Computed values

a (100)-oriented Ta2NbGe2 surface (space group P4/mbm) (6.8 Å film) was studied in GGA-PBEsol, where its average DOS within approximately ±0.2 eV of the Fermi level equals 0.931 states/eV per atom.
Within r²SCAN, a (101)-oriented Fe2CoB2 surface (space group P4/mbm) (7.6 Å film) (remark: doubtful) is found to have a WF of 4.40 eV.